Simulation summary

formula	symmetry	theory	absolute ratio of negative- to positive-Grüneisen mode contributions to thermal expansion at room temperature (HSE06) [%]
CsBaPO4	P21/m	first-order quasi-harmonic phonons in HSE06 (with r²SCAN's k-mesh correction)	0.00